First-principles data

OFR2 gives the (010) surface of HgZn2Se3 (Cc) (18.5 Å film) a theoretical lowest direct bandgap of 0.962 eV.
DFT-HSE06 predicts that a (110)-oriented slab of LaO (approximately 10 Å thick, with Lu on the outermost La sites) has a theoretical bandgap of 0.00 eV.